crystal, space group, case, method, remark, result
hexagonal Cu13Zn3, P-6m2, "Li_Zn (site 1 of 2), substituted fraction x = 1/9", PBEsol, -, density of states within about 0.4 eV of the Fermi energy 0.289 states/eV per atom
monoclinic AsS2, P2_1, -, OFR2, -, calculated largest energy gap near the Fermi level 1.301 eV; calculated gap between the highest occupied and lowest unoccupied levels 1.301 eV
CeC2, -, "(110) film, about 10 Å thick, with Ca for the outermost Ce", HSE06, -, calculated VBM–CBM gap 0.0 eV
monoclinic C2CrSc2, C2/m, "Lu_Sc (4-fold site), substituted fraction x = 1/12", PBEsol, -, density of states within about 0.4 eV of the Fermi energy 0.595 states/eV per atom
cubic AsNi2, Fm-3m, -, HSE06, doubtful: it includes the strain energy of another functional's geometry, ΔE_f -0.2 eV per atom
(110)-oriented orthorhombic Al2NP surface, Pmc2_1, 9.0 Å thin film, HISS, -, calculated E_g (direct) 3.150 eV
(100)-oriented monoclinic Co4FeNi8 surface, C2/m, 11.6 Å thin film, LDA, doubtful: it includes the strain energy of another functional's geometry, E_surf 3.5 J/m²
(100)-oriented tetragonal Au5Ba2Ga surface, I4mm, 13.0 Å thin film, HSE12, -, calculated VBM–CBM gap 0.0 eV
YSc2AlInN5, C2/m, -, r2SCAN, -, harmonic average of the effective mass of holes over crystal directions 0.734 m_0; enthalpy of mixing ΔH_mix from the C2/m end members YSc2In2N5 and YSc2Al2N5 14.44 meV/atom
tetragonal MgTi2Zr3, P4/mmm, "Zr_Mg (q = 0), periodic cell with 24 atoms", r2SCAN, -, density of states within about 0.4 eV of the Fermi energy 1.191 states/eV per atom
Bi3SbO7, P-1, "As substituting for Bi (6-fold site), 1 in 12", HSE06, -, cell length a 6.653 Å; b lattice parameter 7.082 Å; lattice parameter c 7.607 Å; mean dopant–neighbour distance over the 6 closest atoms 2.440 Å; relative change in mean atomic volume 0.521 %
tetragonal Ag5AlCo2, P4mm, -, PBEsol, -, cell volume per atom 15 Å3/atom